Simulation summary

NbTi3Si2Ge2 (space group Pmmm), +1.5% uniaxial strain along [010] / GGA-PBEsol / longest distance from Si to its first shell of neighbours: 2.947 Å / mean transverse strain: -0.309 %
Mg1 O2 Zn1 (space group Cm, #8), external pressure of 6 GPa / HSE06@PBE / calculated band gap: 3.87 eV [experiment: Mg0.5Zn0.5O (alloy): band gap 4.5 eV (film)]
Bi1 Li2 Nb1 O6 (space group R3, #146), under biaxial strain of +3.6% in the (0001) plane / MACE-MPA-0 (machine-learned potential) / energy relative to the unstrained cell: 21.03 meV/atom / mean in-plane stress, positive in tension: 7.155 GPa
O6 Sn1 Sr2 Ti1 (space group P4/mmm, #123) / HSE06+D3(BJ)-ATM / calculated band gap: 3.45 eV
Al6 Cu2 Mo2 Ta1 (space group Cm, #8), under biaxial strain of -0.8% in the (001) plane / GGA-PBE / lattice constant a: 9.335 Å / lattice constant b: 3.676 Å / lattice constant c: 9.805 Å / density: 6.699 g/cm³ / mean distance to the nearest neighbour: 2.625 Å / shortest distance from Mo to its first shell of neighbours: 2.621 Å
Mo2 S7 Se1 W2 (space group Pm, #6), under biaxial strain of -1% in the (001) plane / PBE+D3(BJ) / longest distance from Se to its first shell of neighbours: 2.519 Å / strain normal to the (001) plane: 0.538 %
Ca1 Cl1 P1 Sr1 (space group Pmmm, #47), in the SrCaPBr lattice / WC / lowest optical phonon at the zone centre (negative if imaginary): 82.18 cm⁻¹
S1 Se1 Sn1, free-standing 2D crystal, biaxial strain ε∥ = +3% / GGA-PBEsol / mean distance to the nearest neighbour: 2.649 Å / height between the outermost atoms: 3.161 Å / shortest distance from Sn to its first shell of neighbours: 2.610 Å / longest distance from Sn to its first shell of neighbours: 2.720 Å
cubic SrTiO3 (space group Pm-3m), at 4 GPa / GGA-PBEsol (remark: doubtful) / static permittivity: 551.8 [experiment: SrTiO3 (Pm-3m) at ambient pressure: static permittivity 300 (microwave)]
F5 Li1 Na4 (space group I4/mmm, #139), under biaxial strain of +2% in the (001) plane / HSEsol / calculated smallest direct gap: 7.929 eV
C2 Nb1 Ti1 (space group R3̄m, #166), +3.6% [11̄00]/[112̄0] shear strain / GGA-PBE / density of states within about 0.2 eV of the Fermi level: 0.322 states/eV per atom / mean Fermi velocity: 6.012 10⁵ m/s / energy relative to the unstrained cell: 8.877 meV/atom / shear stress: 7.358 GPa
Li1 Mg2 Pt1 (space group Fm3̄m, #225), under biaxial strain of -1% in the (111) plane / PET-OMAD-S (machine-learned potential) (remark: without LO-TO splitting) / top optical phonon: 370 cm⁻¹